DFT results

trigonal CdHg$_2$Zn$_3$Te$_6$ (P31m, trigonal) was studied in TASK, where its electron band mass equals 0.11 mₑ.
Within DFT-LDA, monoclinic Li$_3$Al$_2$GaO$_6$ (Cm, monoclinic) is found to have an electron band mass of 0.38 mₑ.
Within GGA-PBEsol, BaSrSnO4 (Cmcm) is found to have an electron band mass of 0.36 mₑ.
Within r2SCAN+rVV10, Rb2PdBr4Cl2 (I4/mmm) is found to have an electron band mass of 0.48 mₑ.
monoclinic Al$_6$AsSb$_5$ (C2, monoclinic) was studied in HSE (remark: doubtful), where its electron band mass equals 0.26 mₑ.
trigonal InGaSeTe (P3m1, trigonal) was studied in r2SCAN+D3(BJ)-ATM, where its electron band mass equals 0.17 mₑ.
monoclinic Fr$_4$Mg$_2$Se$_3$S (Cm, monoclinic) was studied in MS-PBEl, where its electron band mass equals 0.25 mₑ.
PbCdSn2S4 (Pm) was studied in HSE, where its electron band mass equals 0.21 mₑ.
rhombohedral Th$_2$S$_2$SeH$_2$ (R$\bar{3}$m, rhombohedral) was studied in r2SCAN+D3(BJ), where its electron band mass equals 0.76 mₑ.
Within r²SCAN, trigonal CsKNaP (P$\bar{3}$m1, trigonal) is found to have an electron band mass of 0.19 mₑ.
YBiO2Se (Cmcm) was studied in r2SCAN+rVV10, where its electron band mass equals 0.57 mₑ.
Ba3SrBi2S (Immm) was studied in AM05, where its electron band mass equals 0.08 mₑ.
Within r2SCAN+D3(BJ), monoclinic InGaSe$_2$ (C2/m, monoclinic) is found to have an electron band mass of 0.13 mₑ.
monoclinic SnTiO$_3$ (P2$_1$/m, monoclinic) was studied in MS1 (remark: doubtful), where its electron band mass equals 4.23 mₑ.
Within HSE, rhombohedral RaSnF6 (R-3) is found to have an electron band mass of 0.55 mₑ.
A 2D sheet of monoclinic WMo$_2$SSe$_5$ (Cm, monoclinic) (2-layer-thick film) was studied in rev-vdW-DF2 (remark: doubtful), where its electron band mass equals 0.73 mₑ.